Calculations on the O–Si complex (O_P–Si_Ga) in zincblende GaP (charge +1, spin 1/2, about Cs symmetry, nucleus: P with 4 Ga at 2.33 to 2.38 Å, 2.33 Å from the atom with the most spin, mean of 2 alike) with r2SCAN on HSE06 geometries (remark: this charge is never the stable one; the isotropic part lacks core polarization) yield an A_iso(³¹P) of 37.8 MHz and a ³¹P anisotropic hyperfine coupling constant b (A∥ = a + 2b) of 9.67 MHz.